Calculated properties

Formula	Symmetry	Theory	Result	experiment
NaCu$_2$O$_2$	Pnma, no. 62	a test of r2SCAN's magnetic order (no splitting calculated)	average altermagnetic spin splitting (HSE06) 0.000 eV	-
NaMnSbO$_3$	P$\bar{1}$, no. 2	r2SCAN+U	decomposition energy (negative if stable) 76 meV atom⁻¹	-
copper germanium sulfide	Cmc2$_1$, no. 36	r²SCAN	ρ 4.48 g/cm³; decomposition energy (negative if stable) 16 meV atom⁻¹; crystal binding energy relative to isolated atoms 3.82 eV/atom	Cu2GeS3 (β, cubic, F-43m): density = 4.45 g/cm³ (experimental)
Ba$_3$Bi$_2$Si$_3$O$_{12}$	P2$_1$/m, no. 11	HSEsol	cell volume per atom 15.4 A^3/atom	-